Q: What does r2SCAN give for cubic ScZrNi2 in Fm-3m (lattice parameters set to ScZrRu2 values)?
A: The net spin moment is 0.00 μ_B/atom.

Q: What does LDA give for cubic TaFeAuAl in F-43m (remark: not the ground state)?
A: The net spin moment is 0.30 μ_B/atom.

Q: What does PBEsol give for BaIrH6 in R-3m?
A: The net spin moment is 0.11 μ_B/atom.

Q: What does HSEsol give for tetragonal BaMnAs in P4/nmm (remark: doubtful: it relaxed to a cell whose proportions differ from the given one's by over 8%)?
A: The net spin moment is 1.34 μ_B/atom.